{"formula": "CeNiGe3", "sg": "I4mm", "xc": "LDA", "shear modulus G [GPa]": 44, "Young's modulus E [GPa]": 116}
{"formula": "Ba2PdCu", "sg": "R3m", "xc": "r2SCAN+rVV10", "crystallographic density D_x [g/cm3]": 5.10, "decomposition energy ΔE_d (compound minus competing phases) [meV/atom]": 13, "cohesive energy (E_coh) [eV atom⁻¹]": 3.55, "N(E_F) [per eV per atom]": 0.96}